Computed values

amorphous form of InGaZnO4, O atom (neighbours Ga at 1.85 Å (which has 3 O), Zn at 1.92 Å (5 O), In at 2.14 Å (5 O), Zn at 2.16 Å (4 O); 2.58 Å from the defect) at an O vacancy (charge +1; the missing O was bonded to 1 In, 1 Ga and 2 Zn; nearest metals Ga at 1.8 Å, Zn at 2.1 Å, Zn at 2.1 Å, In at 2.7 Å and In at 3.2 Å)
functional: HSE06 on r²SCAN geometries
remark: a learned potential made the glass; this form is never the stable one in HSE06
s-orbital spin population in the atom's PAW sphere: 0.006 electrons
spin-up minus spin-down p occupancy of the atom's PAW sphere: 0.042 electrons

amorphous In-Ga-Zn-O (In:Ga:Zn = 5:1:3), O atom (neighbours Zn at 2.02 Å (which has 5 O), In at 2.15 Å (6 O), In at 2.22 Å (6 O), In at 2.22 Å (6 O); 2.43 Å from the defect) at interstitial H (charge 0; as H on metal; nearest metals Zn at 1.7 Å, In at 2.7 Å, In at 2.9 Å, Zn at 2.9 Å and In at 3.5 Å)
functional: HSE06 on r²SCAN geometries
remark: a learned potential made the glass; the structure isn't a minimum in HSE06; this form is never the stable one in HSE06
s-orbital spin population in the atom's PAW sphere: 0.006 electrons
spin-up minus spin-down p occupancy of the atom's PAW sphere: 0.098 electrons

amorphous In-Ga-Zn oxide (In:Ga:Zn = 2:1:3), Zn atom (neighbours O at 1.90, 1.92, 1.99 and 2.12 Å; nearest metal Ga at 2.83 Å; 6.59 Å from the defect) at an O vacancy (charge +1; the missing O was bonded to 3 In and 1 Zn; nearest metals In at 2.3 Å, In at 2.4 Å, Zn at 2.5 Å, In at 2.8 Å and Ga at 3.0 Å)
functional: r²SCAN
remark: a learned potential made the glass; this form is never the stable one in HSE06
s-orbital spin population in the atom's PAW sphere: -0.002 electrons
spin-up minus spin-down p occupancy of the atom's PAW sphere: -0.001 electrons
atomic d spin population ρd within the PAW radius: 0.003 electrons

amorphous In-Ga-Zn-O (In:Ga:Zn = 3:1:2), O atom (neighbours Zn at 2.01 Å (which has 4 O), Zn at 2.04 Å (4 O), In at 2.12 Å (5 O), In at 2.26 Å (6 O); H at 2.17 Å; 2.17 Å from the defect) at interstitial H (charge 0; as H on metal; nearest metals Zn at 1.8 Å, In at 2.3 Å, In at 2.8 Å, Zn at 3.0 Å and Ga at 3.1 Å)
functional: LAK on r²SCAN geometries
remark: a learned potential made the glass; the structure isn't a minimum in HSE06; this form is never the stable one in HSE06
s-orbital spin population in the atom's PAW sphere: 0.008 electrons
spin-up minus spin-down p occupancy of the atom's PAW sphere: 0.160 electrons